Within DD-RSH-CAM, interstitial Ni in 3R-MoS2 (remark: a lower state may be missing; less sure for a partly filled d or f shell; a charge may not be stable; this method missed its lab check) is found to have an Ec − ε(+/2+) of 0.44 eV and an Ec − ε(0/+) of 0.25 eV.
Within r2SCAN+rVV10, the reaction P=O + HCl → P(Cl)-OH of one molecule with one P=O bond in Si32P4O74 model of phosphosilicate glass with one phosphorus atom per eight silicon atoms (at one 1.45 Å bond picked as typical, with the attacked P bonded to O at 1.45, O at 1.57, O at 1.58 and O at 1.58 Å, and the double bond's O to 1 P, with the molecule beside it, before it reacts) (remark: the glass is a bond-switching model) is found to have a distance between the attacked P and the O of the double bond of 1.45 Å, a P–Cl_mol distance at the attacked P of 5.34 Å, a distance between the Cl of the molecule and the transferred H of 1.29 Å and a d(O–H) between the double bond's O and the transferred H of 2.74 Å.
An In atom (bonded to 6 O at 2.09 to 2.33 Å) in amorphous In-Zn oxide (In:Zn = 2:1) (defect-free, quenched sample 3) was studied in HSE06 on r2SCAN geometries (remark: such values missed their lab check, which had only other elements; a learned potential made the glass), where its ¹¹⁵In nuclear quadrupole coupling constant (C_Q) equals 187 MHz.
Within HSE06 on r2SCAN geometries, a Zn atom (bonded to 5 O; to 4 O without the defect; 2.58 Å from the defect) at interstitial H (charge +1; as a hydroxyl; nearest metals Zn at 2.4 Å, Zn at 2.5 Å, Zn at 2.5 Å, Zn at 2.6 Å and Zn at 2.6 Å) in amorphous In-Zn oxide (In:Zn = 1:5) (remark: such values missed their lab check; a learned potential made the glass; includes a lasting rearrangement of the glass) is found to have a ⁶⁷Zn quadrupole coupling constant (C_Q) of -14.4 MHz.
Within DFT-r2SCAN, an O atom (bonded to 2 Ga and 1 Zn; 3.28 Å from the defect) (the lower in shift of 2 such) at an O vacancy (charge +2; the missing O was bonded to 3 Ga and 1 Zn; nearest metals Ga at 1.9 Å, Ga at 2.3 Å, Zn at 2.5 Å, Ga at 2.8 Å and Ga at 3.0 Å) in amorphous ternary oxide containing gallium and zinc in a mole ratio of 5 to 1 (remark: not checked against measurements; a learned potential made the glass; includes a lasting rearrangement of the glass; without the cell's charged background, about 0.2 eV higher per unit of positive charge; with the core hole its sign may differ) is found to have an initial-state contribution to the O 1s binding energy shift from the average over O atoms in the defect-free film of -0.33 eV and an initial-state O 1s core-level binding energy shift relative to the same atom in the defect-free structure of -0.04 eV.
Within HISS, H_i near the a-HfO2/1L-WS2 interface (0.4 Å into the monolayer WS2 from interface 2, bonded to 1 O at charge +1, bonded to 1 Hf at charge -1, Fermi level at the VBM of monolayer WS2, against H2 molecules) (remark: one site in one model; not checked against measurements) is found to have a formation energy of the 0 charge state of 1.95 eV and a formation energy of the -1 charge state of 3.27 eV.
Within DFT-r2SCAN, an In atom (bonded to 4 O; to 5 O without the defect; 3.67 Å from the defect) at an O vacancy holding one H (charge -1; as H on metal; the missing O was bonded to 1 In and 2 Ga; nearest metals In at 1.8 Å, Ga at 1.8 Å, Ga at 2.4 Å, Ga at 3.2 Å and Ga at 3.3 Å) in amorphous mixed oxide of indium, gallium and zinc in the atomic proportions 1:4:1 (remark: such values missed their lab check, which had only other elements; a learned potential made the glass; metals trap two of the electrons, and in HSE06 such forms are almost never as stable as charge +1) is found to have a ¹¹⁵In nuclear quadrupole coupling constant (C_Q) of 374 MHz and an asymmetry ηQ of the quadrupole coupling tensor of 0.56.
The reaction OH* + H* → H2O(g) (recombinative desorption) at an adatom and the nearest rest atom (N-H and Ga-OH) on (2×2) N-adatom reconstruction of GaN(0001) (otherwise H-covered) (slab model with a 1.05 nm² lateral cell) was studied in rev-vdW-DF2//r2SCAN+rVV10 (remark: not checked against measurements; other bonds change too), where its E_rxn to fully separated products equals 3.28 eV, its reaction energy ΔE before by-product desorption, products adsorbed equals 0.00 eV and its energy cost of desorbing the gaseous product from the surface equals 3.28 eV.
An O atom (bonded to 3 In and 1 Ga; 3.03 Å from the defect) at an O vacancy with one H 4.0 Å away (charge -1; as H on metal; the missing O was bonded to 2 In and 1 Ga; the metals nearest to the vacant site are Zn at 1.7 Å, In at 2.0 Å, In at 2.5 Å, Zn at 3.0 Å and Ga at 3.5 Å) in InGaZnO4 (amorphous, quench rate = 270 K/ps) was studied in DFT-r2SCAN (remark: such values missed their lab check; a learned potential made the glass; it may ionize in a larger cell; metals trap two of the electrons, and in HSE06 such forms are almost never as stable as charge +1), where its oxygen-17 quadrupolar coupling C_Q equals -2.44 MHz and its asymmetry ηQ of the quadrupole coupling tensor equals 0.64.
Within LAK on r2SCAN geometries, an In atom (bonded to 5 O; 3.82 Å from the defect) at an O vacancy holding one H (charge +1; as H on metal; the missing O was bonded to 4 In; nearest metals In at 2.1 Å, In at 2.2 Å, In at 2.3 Å, In at 2.8 Å and In at 3.8 Å) in amorphous In-Ga-Zn oxide (In:Ga:Zn = 4:1:1) (remark: such values missed their lab check, which had only other elements; a learned potential made the glass) is found to have a ¹¹⁵In nuclear quadrupole coupling constant (C_Q) of 265 MHz.
a 3-atom palladium cluster adsorbed on the α-cristobalite SiO2(101) surface bearing 2.4 trimethylsiloxy and 2.4 OH groups per nm² (lowest total energy among the structures sampled, no cluster-surface reaction) was studied in r2SCAN+rVV10 (remark: this method missed its lab check; may include a change of the surface itself; an atom lies within the surface; rests on an intact structure that is metastable against reacting with the surface; this method wrongly makes the bulk metal magnetic; the flat form isn't level), where its energy per atom above the bulk-metal reference equals 2.26 eV.
Within DFT-HSE06, Re on Al's site in α-Al2O3 (R-3c) (net spin 0 μB at charge +4 and 1 μB at charge +3) (remark: an unsure charge correction) is found to have a generalized coordinate change ΔQ, charge states +4/+3 of 1.19 amu^½ Å and a ΔR_max between charge states +4 and +3 of 0.11 Å.
one W adatom on strained Ta(110) (εxx = εyy = +1.5%) was studied in RPBE (remark: the same calculation in r2SCAN+rVV10 missed its lab check on metal adatoms), where its ΔE_ads from the free atom (negative = exothermic) equals -6.137 eV.
Within rev-vdW-DF2, the reaction Mo((CH3)3CN)2(N(CH3)2)2* → Mo((CH3)3CN)2(CH3NCH2)(N(CH3)2)* + H* on Si-terminated tetragonal MoSi2(112) precovered with 4.8 CH3 per nm² (slab area 1.65 × 10⁻¹⁴ cm² per cell) (remark: the barrier may be too high, as the path starts above the reactants' lowest state; the surface itself rearranges; the layer rearranges into a higher form than its reference, and a lower one may exist) is found to have a C-H separation at the saddle point for the dissociating bond of 2.29 Å, a ν_imag of the transition state (magnitude, slab frozen) of 95 cm^-1, a net Bader charge on the adsorbate in the activated complex of -0.09 e and a zero-point vibrational energy correction to the forward reaction barrier of -0.09 eV.
Within DFT-r2SCAN, C-site Sn impurity at the 90-degree Shockley partial dislocation in C (Fd-3m, No. 227) (Burgers vector 1/6⟨112⟩, line along ⟨110⟩, glide plane (111), core structure: glide set, with the double-period reconstruction, one defect per 10.1 Å of line) is found to have a nearest-neighbour distance of Sn in the bulk, charge state 0 of 1.88 Å, a Löwdin charge of Sn in the bulk, charge state 0 of 1.38 e and a bulk defect relaxation volume (q = 0) of 17.1 Å^3.
Within r2SCAN ΔSCF on HSE06 geometries, a Si atom (bonded to 1 O at 1.72 Å, 1 H at 1.73 Å and 3 Si at 2.32 to 2.36 Å; bonded to the added H; 1.2 Å into the Si from the interface) at interstitial H (charge -1; 2.6 Å into the Si from the interface) in a stack of SiO2/Si(110) interface (remark: atoms' shifts narrowly missed their lab check; one small model of the interface; the frozen core made Si's shifts 12% too large in test molecules) is found to have a Si 2p core-level shift relative to the mean binding energy inside defect-free Si of -0.23 eV.
the protolytic elimination of HCl from SiHClF2 + HF to form SiHF3 in the gas phase was studied in PW6B95-D3(BJ)//ωB97X-D3(BJ), where its molar reaction enthalpy ΔrH at T = 298 K equals -55.7 kJ/mol.
Within DFT-r2SCAN, a Zn atom (bonded to 5 O; to 6 O without the defect; 2.33 Å from the defect) at an O vacancy (charge 0; the missing O was bonded to 4 Zn; nearest metals Zn at 1.4 Å, Zn at 1.6 Å, Zn at 1.7 Å, Zn at 2.3 Å and Zn at 3.1 Å) in amorphous ternary oxide containing indium and zinc in a mole ratio of 1 to 2 (remark: such values missed their lab check; a learned potential made the glass; the sign means little, as η is near 1) is found to have a ⁶⁷Zn quadrupole coupling constant (C_Q) of -15.3 MHz and an asymmetry ηQ of the quadrupole coupling tensor of 0.93.
H migration by the interstitial mechanism in HfB2 (P6/mmm) (no tunneling, in the fastest direction, within the (001) plane, under 1 bar of H2, as if the solution stayed dilute and no compound formed) was studied in RPBE + harmonic transition-state theory on rescaled r2SCAN geometries and vibrations (remark: not checked against measurements), where its log10 P (permeability in atoms/m/s, T = 100 °C) equals -13.8, its log10 P (permeability in atoms/m/s, T = 400 °C) equals 0.6 and its log10 P (permeability in atoms/m/s, T = 800 °C) equals 7.3.
Within PBEsol on HSE06 geometries, the complex formed by a missing N atom and a Si substitutional on B in BN (F-43m, No. 216) (q = 0, S = 1, approx. C3v) (remark: such values missed their lab check; not corrected for spin contamination) is found to have a DSS of 2733 MHz and a spin-spin ZFS parameter abs(ESS) of 0.00 MHz.
the reaction Ru(CH2CHCHCH2)(PhEt)(g) → Ru(s) + cyclo[C(CHCH2)CHCHCHCHCH](g) + 2 C2H4(g) (PhEt: ethylbenzene) was studied in rev-vdW-DF2 (remark: this method missed its lab check, putting depositions too far uphill), where its ΔE_rxn (electronic) equals 0.53 eV, its ΔG_rxn (200 °C, each gas at 1 bar) equals -1.29 eV, its ΔG_rxn (300 °C, each gas at 1 bar) equals -1.64 eV and its ΔG_rxn (400 °C, each gas at 1 bar) equals -1.99 eV.
Within harmonic transition-state theory on rev-vdW-DF2, the reaction MoO2(acac)2* → MoO(acac)2* + O* on Mo(110) precovered with 9.1 NH per nm² (1.75 nm² cell, acac: acetylacetonate) (remark: this method missed its lab check on clean surfaces' barriers; the layer has a lower arrangement that the search missed; the barrier may be too high, as the path starts above the reactants' lowest state; the layer rearranges into a higher form than its reference, and a lower one may exist; any barrier to entering the layer is left out; may be too fast, as any rise to the separated fragments isn't counted) is found to have a log10 of the probability of reaction per impinging gas molecule at 300 °C, provided the layer does not block it of 0.0.
one Hf_Si substitutional defect in the outermost atomic plane of the C49-TiSi2(021) surface with Si termination (a<c<b cell choice) was studied in rev-vdW-DF2 (remark: this method missed its lab check on pure metals; the real surface would probably be partly covered by its own adatoms; metastable, as the impurity lies lower away from the site), where its energy to replace one silicon atom with hafnium using the elemental solids as reservoirs equals 0.94 eV and its energy of segregation from the corresponding site 5.4 Å deep to this site (negative if favorable) equals -0.34 eV.
Within HSE06 ΔSCF on r2SCAN+rVV10 geometries, an N atom (bonded to 2 C and Zr; accepting an H bond from N; one of 4 alike) of intact adsorbed Zr(NMe2)4 on Si(100)-(2×1) with every dimer capped by one NH2 and one H, the NH2 groups aligned on one side of the row (adsorbed at an areal density of 0.85/nm²) (remark: not checked against measurements) is found to have a N 1s binding energy shift with respect to N bound to 2 C and one Zr in gas-phase TDMAZr of -1.29 eV.